Calculated properties

At the DFT (PBEsol) level, barium bismuth zirconium oxide (BaBi₂ZrO₆) (R3̄) (at 4.5 GPa) shows a lowest Γ-point phonon frequency excluding acoustic modes (imaginary reported as negative) of 48.65 cm^-1, an average high-frequency dielectric constant of 5.417, a long-wavelength refractive index n∞ averaged over polarisation directions of 2.327 and a birefringence (ne − no) of -0.069.